Simulation summary

formula; symmetry; functional; remark; result
monoclinic MoCoSrN3; P2_1/c; r2SCAN meta-GGA; -; "largest atomic moment 2.07 μB; magnetisation 0.00 T; lead of parallel spins over the best other order -77 meV per magnetic atom"
Hf3V6MnAl2; P3m1; r2SCAN meta-GGA; the magnetic order is undecided; "largest atomic moment 3.91 μB; magnetisation 0.02 T; size of the spin polarisation at Fermi level 3 %; lead of parallel spins over the best other order -1 meV per magnetic atom"
orthorhombic Ti2CuSbO6; Cmmm; r2SCAN+rVV10; -; "largest atomic moment 0.45 μB; magnetisation 0.06 T; size of the spin polarisation at Fermi level 84 %; lead of parallel spins over the best other order 12 meV per magnetic atom"
Ti5Cu8Ga3; Pm-3m; GGA-PBEsol; -; "largest atomic moment 0.69 μB; magnetisation 0.10 T; size of the spin polarisation at Fermi level 0.00 %; lead of parallel spins over the best other order 6 meV per magnetic atom"
HfMn2C2; P-3m1; r2SCAN meta-GGA; -; "largest atomic moment 1.83 μB; magnetisation 0.00 T; size of the spin polarisation at Fermi level 0.00 %; lead of parallel spins over the best other order -42 meV per magnetic atom"
rhombohedral AlFe3NbHf; R3m; r2SCAN meta-GGA; -; "largest atomic moment 2.31 μB; magnetisation 0.00 T; size of the spin polarisation at Fermi level 0.00 %; lead of parallel spins over the best other order -11 meV per magnetic atom"
orthorhombic Ga2Mn3CrHf6N2; Imma; r2SCAN meta-GGA; the magnetic order is undecided; "largest atomic moment 3.23 μB; magnetisation 0.00 T; size of the spin polarisation at Fermi level 0.00 %"
triclinic V2Mg4CuO10; P1; HSE06 hybrid DFT; -; "largest atomic moment 0.71 μB; magnetisation 0.00 T; lead of parallel spins over the best other order -4 meV per magnetic atom"